Simulation summary

We ran PBEsol + Boltzmann transport with a constant mean free path on Sc3Rh5B2 (P4/mbm, No. 127) (relaxed using the r2SCAN functional) (remark: not checked against measurements) and found that its orbital magnetoresistance with the field perpendicular to the current (three-axis average, field × mean free path = 100 T nm) is 3.2 %, its orbital magnetoresistance with the field perpendicular to the current (three-axis average, field × mean free path = 1000 T nm) is 64 %, its longitudinal orbital MR (three-axis average, field × mean free path = 100 T nm) is 1.8 % and its longitudinal orbital MR (three-axis average, field × mean free path = 1000 T nm) is 32 %.

When the reaction Zr* + F* + SiCl4(g) → ZrCl* + SiFCl3(g) at the added Zr atom (originally bonded to 6 F) on β-ZrF4(100) with one added ZrF4 unit (1.54 nm² cell) is calculated with ωB97M-V//r2SCAN+rVV10 (remark: not checked against measurements), the ΔE_rxn for the ligand-uptake step is -0.24 eV.

When 4H-SiC (P63mc) doped with bismuth to 1.3×10²¹ cm⁻³ (2.78% of the silicon sites) (periodic supercell, dopant charge state q = 0, k site next to 4 C, undoped r2SCAN cell parameters, site point group 3m, SOC not included) is calculated with TASK on r2SCAN geometries (remark: not checked against measurements; another form is close in energy, and other methods may prefer it; its carriers are neither clearly free nor bound), the ΔE_VBM (doped minus undoped, host cores aligned) is -0.012 eV, the spectral weight PKm(k) of the valence band edge state is 94 %, the Bi contribution to the valence band maximum is 2.0 %, the ΔEC on doping (host-core aligned) is -0.149 eV, the unfolded spectral weight of the conduction band minimum is 91 % and the bismuth character of the conduction band edge is 16 %.

We ran r2SCAN meta-GGA on an O atom (bonded to 3 In and 1 Zn; 3.59 Å from the defect) at interstitial H (charge -1; as H on metal; nearest metals Ga at 1.6 Å, Ga at 2.0 Å, Zn at 2.6 Å, Zn at 3.1 Å and In at 3.3 Å) in a-In–Ga–Zn–O with cation ratio In:Ga:Zn = 2:1:3 (remark: such values missed their lab check; a learned potential made the glass; usually not the lowest form at this charge) and found that its C_Q(¹⁷O) is 4.14 MHz and its EFG asymmetry parameter η is 0.69.

We ran r2SCAN+rVV10 on the etch step (*Ge)(*GeH)(*Si)Si(OH) + HBr(g) → (*Ge)(*GeH)(*Si)SiBr + H2O(g) (HBr replacing OH) on dimer-reconstructed (100) face of Si0.5Ge0.5 with OH bound to each dimer's silicon atom and H to its germanium partner, alternating sides along the row (target Si bound before the step to O at 1.66 Å, another Si at 2.36 Å and two Ge neighbours at 2.40 and 2.47 Å, 1.66 Å bond severed, in-plane cell area 1.22 nm²) (remark: its k-points omit Γ, so the gap may be too wide; one random arrangement of the alloy) and found that its E_HOMO − E_vac of the slab before reaction is -4.73 eV, its pre-reaction lowest unoccupied energy level of the slab with respect to vacuum is -3.24 eV and its vacuum-referenced energy of the slab's highest occupied state after reaction and desorption of any volatile product is -4.93 eV.

We ran HSE06 ΔSCF on r2SCAN geometries on substitutional N on the O site (NO) in corundum (aluminum oxide) (charge -1, atom: Al with 1 N at 1.82 Å and 5 O at 1.88 to 2.03 Å, 1.8 Å from the defect) (remark: such values missed their lab check, which had only other elements) and found that its binding-energy shift of the Al 2p photoemission peak from its position in the defect-free material is -1.17 eV.

We ran ωB97M-V//ωB97X-D3(BJ) on the gas-phase dissociation MoPhF5 → MoF5 + Ph (remark: not checked against measurements) and found that its BDE(0 K) is 1.32 eV.

When the reaction O-H* + Mo(NtBu)2(NMe2)2 → O-Mo(NtBu)(NHtBu)(NMe2)2* (Mo(NtBu)2(NMe2)2 = bis(tert-butylimido)bis(dimethylamido)molybdenum) on amorphous WO3 with 4.1 OH/nm² (model of the native oxide on W) (simulation cell cross-section 1.46 nm²) is calculated with rev-vdW-DF2//r2SCAN+rVV10 (remark: not checked against measurements; one patch of a glass that a learned potential made), the reaction energy before product desorption, relative to the separated reactants is -1.66 eV.

When the (111) surface plane of scandium trialuminide (Al3Sc) (Pm-3m, No. 221) is calculated with rev-vdW-DF2 (remark: not checked against measurements), the electron work function is 4.4 eV.

We ran transition-state theory on optB88-vdW//r2SCAN+rVV10 on MoCl5 adsorbed on a full inhibitor layer of aniline (bound by aniline + OH* → C6H6N* + H2O; 4.2 per nm²), less one molecule per cell, on Cu2O(100) with 5.6×10¹⁴ cm⁻² bridging OH (copper native oxide model) (A = 1.43 nm², P = 10 Pa) (remark: not checked against measurements; the adsorbed precursor is ionized, so this holds only at about one per cell; with estimated vibrations) and found that its log10 θ_mol,eq (fractional, non-reactive) at 400 °C is -0.3.

Experimentally, CoSi (P213) has a work function of 4.87 eV (polycrystal). When the (110) surface plane of cobalt monosilicide (CoSi) (P213, No. 198) (outer planes as cut: Si/Si/CoSi/Co at depths of 0.0/0.4/1.0/1.6 Å) is calculated with r2SCAN+rVV10//rev-vdW-DF2 (remark: not checked against measurements), the electron work function is 4.9 eV.

When the reaction OC(O)C(O)CC(O)O* → OC(O)CC(O)CO* + O* on Cu(111) is calculated with optB88-vdW//rev-vdW-DF2 (remark: not checked against measurements), the ΔE_rxn (species adsorbed separately) is 0.87 eV.